Simulation summary

At the PBEsol on r2SCAN geometries level, the model's 16 Pt atoms bonded to nine Pt and one O in the electrode in a stack of monoclinic HfO2(010) between Pt(111) electrodes (remark: atoms' shifts narrowly missed their lab check; one small model of the interface) shows an initial-state ⟨ΔEB⟩ of Pt 4f referenced to the mean line inside the electrode of 0.19 eV, a minimum initial-state ΔEB(Pt 4f) relative to the mean EB inside the electrode of 0.03 eV and a Pt 4f ΔBE (initial state, max) vs. the electrode-interior average of 0.29 eV.